Calculations on the point defect C_{O} in monoclinic hafnium oxide (q = +4, 3-fold coordinated O site, host O–Hf bond lengths 2.04–2.14 Å) with r2SCAN yield a Bader charge of one O atom 1.6 Å from the defect center of -1.30 e, a Bader charge of one Hf atom 2.0 Å from the defect center of 2.60 e, a Bader charge of one O atom 2.3 Å from the defect center (lower value of the 2 types at that distance) of -1.36 e, a Bader charge on a single O atom at 2.3 Å from the defect centre, the higher of 2 distinct values there of -1.30 e, a Bader charge of one Hf atom 2.4 Å from the defect center of 2.61 e and a Bader charge of one O atom 2.6 Å from the defect center of -1.27 e.

Calculations on a surface O atom (bonded to Si, and to Hf of the adsorbate; 0.3 Å below the adsorbate-free surface's top heavy atom) beside the adsorbed product of the step O-HfCl(OH)2* + H2O → O-Hf(OH)3* + HCl (earlier: HfCl4 binds at O-H and loses Cl as HCl, then H2O replaces the grafted group's Cl with OH, releasing HCl (twice)) on α-cristobalite SiO2(101) with 4.9 single silanols per nm² (coverage 0.61 per nm²) with r²SCAN on r²SCAN+rVV10 geometries (remark: the product may have lower forms) yield a Bader effective charge of oxygen in the ground state of -1.45 e and a Bader charge on O in the core-hole state, including the charge of the hole of -0.82 e.